Simulation summary

Compound  System  Functional  Remark  Result
a Si vacancy with added 3 H near the interface of SiO2 on Si(001) (model 3)  3.4 Å into the Si from interface 1  r2SCAN  one site in one model; one charge is only metastable; the same calculation in HSE06 missed its lab check  trap energy ET − EV for the +1/0 transition, referenced to the Si valence band -0.17 eV
V_O near the interfaces of a HfO2/SiO2 bilayer on Si(001)  0.1 Å deep in a-SiO2 from interface 1 with the top (001) surface of Si, 2-fold Si-coordinated site  HSE06  one site in one model; one charge is only metastable; this method missed its lab check  trap energy ET − EV for the 0/-2 transition, referenced to the Si valence band 2.32 eV; Ec − E(0/-2), Si -1.19 eV; thermodynamic transition level ε(0/-2) relative to the valence band maximum of amorphous SiO2 6.26 eV; thermodynamic transition level (0/-2), energy below the conduction band minimum of amorphous SiO2 1.21 eV; thermodynamic transition level ε(0/-2) relative to the valence band maximum of amorphous HfO2 5.51 eV; thermodynamic transition level (0/-2), energy below the conduction band minimum of amorphous HfO2 0.04 eV